{"compound": "Al3 Ti1", "space_group": "I4/mmm", "system": "free-standing (101) slab, 0.79 nm thick,, D022 structure, 9 atomic layers, both faces Al-terminated and cut 0.87 Å above the next Al layer", "method": "DFT-r2SCAN", "remark": "this method missed its lab check on elements' work functions", "work function [eV]": 4.05}
{"compound": "P in place of one Co atom 4.1 Å below the Al/Co-terminated CoAl(110) surface", "method": "rev-vdW-DF2", "remark": "this method missed its lab check on pure metals", "E_sub (P from PH3(g) − 3/2 H2(g), Co to FM bulk Co) [eV]": 2.07}
{"compound": "AbA-BcB-AbA-stacked MoSe2/WSe2/MoSe2 heterotrilayer", "system": "sites lettered from the bottom, anions in capitals, strained to a common lattice", "method": "HSE06 on r²SCAN+rVV10 geometries", "remark": "not checked against measurements", "wavefunction weight on layer 2 from the bottom at the conduction band edge E_c [%]": 0.00, "wavefunction weight on layer 3 from the bottom at the conduction band edge E_c [%]": 50}
{"compound": "aqueous cleavage of the Si-O bond of SiH3-OSiH3 (a cluster model of hydrogen silsesquioxane) by water (helped by H3PO4)", "system": "3 further explicit waters, etchant at 1 mol/L, direct path with no adduct", "method": "LC-ωPBE-D3(BJ)/SMD//B3LYP-D4", "remark": "this method missed its lab check", "activation free energy at 25 °C (largest rise from the reactants or any earlier minimum) [kJ/mol]": 71.3, "log10 of the Eyring rate constant per bond (s⁻¹) at 25 °C and 1 M etchant": 0.3}
{"compound": "Cd + Lu system (two neutral atoms in free space)", "system": "lowest electronic state found, head-on collision, by centre-of-mass energy", "method": "scalar-relativistic Hartree-Fock", "remark": "not checked against measurements", "minimum interatomic separation R_min in a collision at 1 eV [Å]": 2.569, "minimum interatomic separation R_min in a collision at 3 eV [Å]": 2.258, "minimum interatomic separation R_min in a collision at 10 eV [Å]": 1.856, "minimum interatomic separation R_min in a collision at 30 eV [Å]": 1.528, "minimum interatomic separation R_min in a collision at 100 eV [Å]": 1.213, "minimum interatomic separation R_min in a collision at 300 eV [Å]": 0.960}
{"compound": "amorphous SiO2 with 4.1 OH per nm²", "system": "reaction [C5H13O2Si]* + Mo(CO)6 → [C5H13O2Si]Mo(CO)5* + CO at a full inhibitor layer of trimethoxy(propyl)silane (bound by Si(nPr)(OMe)3 + H* → SiC5H13O2* + CH4O; 2.8 per nm²), less one molecule per cell,, 1.45 nm² cell, gas at 10 Pa", "method": "transition-state theory on r²SCAN+rVV10", "remark": "not checked against measurements; one patch of a glass that a learned potential made; the slab has a lower form; with estimated vibrations", "log10 of the forward prefactor in s⁻¹ at 250 °C, with the adsorbed state as the initial state": 11.7, "log10(k/s⁻¹) from the adsorbed state at 250 °C": -3.7}
{"compound": "decomposition of the BN adsorbate to B and N adatoms on silicon-terminated NbSi2(10-12)", "method": "optB88-vdW//rev-vdW-DF2", "remark": "not checked against measurements; the surface itself rearranges", "reaction energy with each species adsorbed separately [eV]": -0.15}
{"compound": "the gas-phase ligand exchange IrF6 + TiCl4 → IrClF5 + TiCl3F", "method": "transition-state theory with Eckart tunneling on PBE0-D3(BJ)//ωB97X-D3(BJ)", "remark": "not checked against measurements; strong spin-orbit coupling is left out", "log10 of the high-pressure-limit rate constant (cm³ molecule⁻¹ s⁻¹) at 100 °C": -27.4, "log10 of the high-pressure-limit rate constant (cm³ molecule⁻¹ s⁻¹) at 200 °C": -24.4, "log10 of the high-pressure-limit rate constant (cm³ molecule⁻¹ s⁻¹) at 300 °C": -22.5, "log10 of the high-pressure-limit rate constant (cm³ molecule⁻¹ s⁻¹) at 400 °C": -21.1}
{"compound": "amorphous In-Zn-O with In:Zn = 1:1", "system": "O atom (bonded to 2 In and 2 Zn; 2.74 Å from the defect) at an O vacancy holding one H (charge +1; as H on metal; the missing O was bonded to 1 In and 3 Zn; nearest metals Zn at 1.9 Å, Zn at 2.0 Å, Zn at 2.2 Å, In at 2.4 Å and Zn at 3.0 Å)", "method": "DFT-r2SCAN", "remark": "such values missed their lab check; a learned potential made the glass; the sign means little, as η is near 1", "¹⁷O quadrupolar coupling constant C_Q [MHz]": 2.52, "η (EFG)": 0.97}
{"compound": "gaseous Co(O)H⁻", "system": "quartet, anion of: hydridooxocobalt", "method": "ωB97X-D3(BJ)", "interatomic distance d(Co-O) [Å]": 1.674, "interatomic distance d(Co-H) [Å]": 1.647, "H-Co-O bond angle [°]": 180}
{"compound": "adsorbate-free Ge-terminated Si(001) surface with 2×1 periodicity", "system": "reaction N (adatom) + Ge (top layer) → N (top layer) + Ge (adatom) (an adatom's exchange into the top layer), 2.36 nm² cell", "method": "HSE06-D3(BJ)//r²SCAN+rVV10", "remark": "not checked against measurements", "activation energy [eV]": 0.33, "reverse reaction barrier [eV]": 1.31, "energetic span δE, max(E_j − E_i) with state j after state i [eV]": 0.33}
{"compound": "a shorted capacitor of polar (Pca21) Hf0.5Zr0.5O2 (001) between TiN(110) electrodes", "system": "8 cation planes thick, ordered alloy, rock-salt TiN strained to fit the film, abrupt single-domain model, polarization counted from cubic fluorite, at the interface that the polarization points away from", "method": "r²SCAN+rVV10", "remark": "not checked against measurements; the film reconstructed here", "areal number density of film Hf to electrode Ti contacts [per nm²]": 10.1, "min. contact length (film Hf to electrode Ti) [Å]": 2.86, "average Hf(film)–Ti(electrode) bond length [Å]": 3.38}
{"compound": "Si(100)-(2×1):H with one H per dimer atom", "system": "(cyclopentadienyl)trimethoxohafnium adsorbed, 1.18 nm² cell, gas at 10 Pa", "method": "transition-state theory on r²SCAN+rVV10", "remark": "not checked against measurements", "log10(θ) at adsorption-desorption equilibrium for the intact molecule, 250 °C, reactions ignored": -10.9}
{"compound": "Ga-doped SiGe (F-43m, 3.7×10²⁰ cm⁻³, 1.56% of Ge sites substituted)", "system": "ordered alloy, periodic array of neutral dopants, at the undoped r2SCAN lattice, no spin-orbit coupling", "method": "DFT-r2SCAN", "remark": "the same calculation in HSE06 missed its lab check", "calculated carrier-induced bandgap shift at matched hole density (undoped host, uniform neutralising background) [eV]": 0.008, "optical effective mass for the same hole doping modelled by a uniform neutralising background instead of dopants [m_0]": 0.299, "unscreened Drude plasma frequency of the pure host with equivalent jellium-compensated hole doping [eV]": 1.30}
{"compound": "amorphous InGaZnO4", "system": "Zn atom (neighbours O at 1.92, 2.00 and 2.08 Å; H at 1.69 Å; nearest metal Ga at 2.99 Å; 1.69 Å from the defect) at an O vacancy holding two H (charge 0; as two H on metals; the missing O was bonded to 1 Ga and 2 Zn; nearest metals Zn at 1.5 Å, Zn at 2.7 Å, Zn at 2.8 Å, Zn at 3.5 Å and Ga at 3.5 Å)", "method": "DFT-r2SCAN", "remark": "not checked against measurements; a learned potential made the glass; the structure isn't a minimum in HSE06; includes a lasting rearrangement of the glass; with the core hole its sign may differ", "initial-state ΔBE(Zn 1s) vs. the Zn mean in the defect-free film [eV]": 0.45, "initial-state zinc 1s core-electron binding energy minus that of the same atom without the defect [eV]": 0.01}
{"compound": "gas-phase reaction GeCl3(OEt) → GeCl3 + OEt", "method": "a collision-limit estimate on r²SCAN-D4//PBE0-D3(BJ)", "remark": "not checked against measurements", "log10 of the upper-bound first-order rate constant (s⁻¹) in the high-pressure limit at 200 °C": -16.1, "log10 of the upper-bound first-order rate constant (s⁻¹) in the high-pressure limit at 300 °C": -9.8, "log10 of the upper-bound first-order rate constant (s⁻¹) in the high-pressure limit at 400 °C": -5.4}